First-principles data

NbNiAs2 (space group Pnma), no spin
functional: r2SCAN+rVV10
formation energy: -0.40 eV/atom

HBO2 (space group Iba2)
functional: r2SCAN+rVV10
formation energy: -2.00 eV/atom
experiment: HBO2 (phase not stated): formation enthalpy -794.25 kJ/mol (298.15 K)

GdAlO2 (space group P-3)
functional: r2SCAN meta-GGA
formation energy: -3.02 eV/atom

ScCrTaO7 (space group P21)
functional: r2SCAN+rVV10
formation energy: -2.77 eV/atom

Ba3ScInN4 (space group P-1)
functional: r2SCAN meta-GGA
formation energy: -0.85 eV/atom

MoPNSe3 (space group P1)
functional: r2SCAN+rVV10
formation energy: -0.42 eV/atom

Ni2GaAs (space group Pmn21)
functional: r2SCAN+rVV10
formation energy: -0.34 eV/atom

InAsO4 (space group P2/c), no spin
functional: r2SCAN+rVV10
formation energy: -1.61 eV/atom
experiment: InAsO4 (phase not stated): formation enthalpy -233.8 kcal/mol (298 K)

MgV4O5 (space group C2/m)
functional: r2SCAN+U
formation energy: -2.30 eV/atom

VWN3 (space group Pmc21)
functional: r2SCAN meta-GGA
formation energy: -0.75 eV/atom

MgAl2SiO6 (space group C2)
functional: r2SCAN meta-GGA
formation energy: -3.17 eV/atom

CuMgGe3N5 (space group Cc)
functional: r2SCAN meta-GGA
formation energy: -0.30 eV/atom

K2TaNb3O11 (space group P1)
functional: r2SCAN meta-GGA
formation energy: -2.85 eV/atom

Sc4B3Bi (space group Cmmm)
functional: r2SCAN meta-GGA
formation energy: -0.38 eV/atom

Cu2RuTe3 (space group R-3m)
functional: r2SCAN+rVV10
formation energy: -0.03 eV/atom

InN (space group P42/mnm)
functional: r2SCAN meta-GGA
formation energy: -0.05 eV/atom
experiment: InN (P63mc): formation enthalpy -4.8 kcal/mol (298 K)